Computed values

Compound  System  Functional  Remark  ⁶⁷Zn quadrupole coupling C_Q (eQV_zz/h) [MHz]  Quadrupole asymmetry parameter η
amorphous InGaZnO4 of low density (5.53 g/cm³)  Zn atom (bonded to 4 O; to 5 O without the defect; 2.38 Å from the defect) at an O vacancy holding one H (charge -1; as H on metal; the missing O was bonded to 1 In, 1 Ga and 2 Zn; nearest metals Zn at 1.9 Å, Ga at 1.9 Å, In at 2.3 Å, Zn at 2.4 Å and Ga at 3.5 Å)  r²SCAN  such values missed their lab check; a learned potential made the glass; it may ionize in a larger cell; metals trap two of the electrons, and in HSE06 such forms are almost never as stable as charge +1  -15.4  0.69